Computed values

Within PBEsol, a neutral H interstitial in Mo5RuPtAl (Pmm2) (32-atom cell, from the pure elements) is found to have a ΔE_f of 0.39 eV.

MgCd3Sc6Ag2 (I4mm) was studied in r2SCAN, where its polycrystalline shear wave velocity equals 2.627 km s⁻¹ and its Debye temperature derived from elastic moduli equals 314.0 K.

A (110)-oriented surface of MgHfZrAg (P4mm) (4.5 Å thick film) was studied in r2SCAN, where its density of states N(E) averaged over approximately E_F ± 0.2 eV equals 0.686 states/eV per atom.

As substituting for Si (next to 2 C) in Si4C (I41/amd) (1 in 40) was studied in r2SCAN+SOC, where its density of states N(E) averaged over approximately E_F ± 0.4 eV equals 0.127 states/eV per atom.

Within HISS, a (11-20)-oriented surface of Co3Zn (R-3m) (3.8 Å thick film) (remark: doubtful: the cells may be in different spin or electronic states, so their differences needn't come from the stated change) is found to have a net spin moment of 1.42 μB per atom.

Within r2SCAN, Sc8P3S4 (C2/m) is found to have a density of states N(E) averaged over approximately E_F ± 0.4 eV of 0.400 states/eV per atom.

Y4ScS5 (I4/mmm) was studied in HSE06, where its density of states N(E) averaged over approximately E_F ± 0.4 eV equals 0.416 states/eV per atom.

A neutral vacant Al site in HfTaAl4 (F-43m) (24 atoms/cell) was studied in r2SCAN, where its density of states N(E) averaged over approximately E_F ± 0.4 eV equals 0.301 states/eV per atom.